- HgC4N2H4Br2 (space group C2/m), neutral H-site vacancy, 26-atom cell: r²SCAN+D4 total spin moment per cell 1 μ_B, highest spin moment of any atom 0.446 μ_B
- AgZn4 (space group Immm), (110) surface plane, 9.2 Å film: r2SCAN meta-GGA electron work function 4.49 eV
- NiAuZn6 (space group P4/mmm), neutral Zn-site vacancy (next to 4 Ni and 8 Zn), 32-atom cell, from the pure elements: HSE06 hybrid DFT (remark: doubtful: it includes the strain energy of another functional's geometry) formation energy E_f 0.45 eV
- FeCo4Ga3 (space group P4/mmm): r2SCAN meta-GGA lattice parameter along the a axis 2.848 Å, length of lattice vector c 11.42 Å
- TiAu4 (space group I4/m), (101) surface, 10.1 Å film: DFT (PBEsol) E_surf 1.74 J m⁻²
- holmium vanadate (space group I41/amd), (110) surface plane, 5.0 Å film: r2SCAN meta-GGA (remark: doubtful: the reference from which the result counts may be unsound) E_surf 0.46 J m⁻²
- LiYPo2 (space group R-3m), (11-20) surface, 13.1 Å film: r²SCAN+SOC valence band maximum below the vacuum level 4.33 eV
- Ba4PtO6 (space group R-3c), In substitutional on Pt, 1 in 4: TASK (remark: doubtful) total spin moment per cell 0.930 μ_B
- NaCl-type scandium monoarsenide, (001) surface plane, 13.5 Å film: SOGGA E_surf 0.84 J m⁻²
- V2MoB4 (space group Immm), C substitutional on B (9-fold site), 1 in 20: HSE06 hybrid DFT electronic DOS in a window of about ±0.4 eV centered on the Fermi energy 0.309 states/eV per atom
- NaRhF6 (space group Fm-3m), (001) surface, 4.2 Å film: DFT-LDA electron work function 7.63 eV
- CoNi7 (space group Fm-3m), Cu substitutional on Ni (next to 12 Ni), 1 in 28: DFT-LDA electronic DOS in a window of about ±0.4 eV centered on the Fermi energy 1.406 states/eV per atom, spin polarisation near the Fermi level -63.62 %, total spin moment per cell 23.15 μ_B, highest spin moment of any atom 1.649 μ_B
- monoclinic silver(I) carbonate, Ni substitutional on Ag, 1 in 12: HSE06 hybrid DFT calculated width of the largest electronic gap close to E_F 1.440 eV, calculated gap between the highest occupied and lowest unoccupied levels 1.440 eV, total spin moment per cell 1 μ_B, highest spin moment of any atom 0.935 μ_B; vs lab value: undoped Ag2CO3 (monoclinic, P21/m): band gap = 2.5 eV
- MnPdPt4 (space group C2/m): HSE06 hybrid DFT (remark: not the ground state; doubtful) volume per atom 15.2 Å3/atom
- Si6Ge5Sn (space group P-4m2), As substitutional on Ge (site 3 of 3), 1 in 20: HSE06 hybrid DFT calculated width of the largest electronic gap close to E_F 0.622 eV, calculated gap between the highest occupied and lowest unoccupied levels 0.000 eV
- RbCdInCl6 (space group P312), (11-20) surface plane, 13.3 Å film: DFT-LDA E_vac − E_CBM 4.51 eV
- Mg2Ag3In (space group P-3m1), (10-10) surface plane, 12.2 Å film: vdW-DF-cx (remark: doubtful: it includes the strain energy of another functional's geometry) E_surf 1.22 J m⁻²
- ordered Sr0.5Ca2.5Zn2 (space group P4/mmm): r2SCAN meta-GGA electronic DOS in a window of about ±0.2 eV centered on the Fermi energy 0.779 states/eV per atom
- Fe2CoPt (space group I-4m2), (100) surface, 7.2 Å film: r2SCAN meta-GGA electron work function 4.40 eV
- YCuTe2 (space group P2/m), As substituting for Te (next to 2 Cu), 1 in 16: HSE06 hybrid DFT ΔE_sub 1.24 eV
- TaNb2Ru5 (space group Pbam): DFT (PBEsol) electronic DOS in a window of about ±0.4 eV centered on the Fermi energy 0.592 states/eV per atom
- CaScZnGa (space group F-43m), (110) surface plane, 12.2 Å film: PET-OMat-S (machine-learned potential) E_surf 0.73 J m⁻²
- Sn2PtS4Se2 (space group Cm): r²SCAN+D3(BJ) (remark: doubtful) directional harmonic mean hole mass ⟨1/m_h*⟩⁻¹ 0.673 m0
- Ag3Cu (space group P4/nmm), Au substitutional on Ag (site 3 of 3), 1 in 24: r2SCAN meta-GGA electronic DOS in a window of about ±0.4 eV centered on the Fermi energy 0.280 states/eV per atom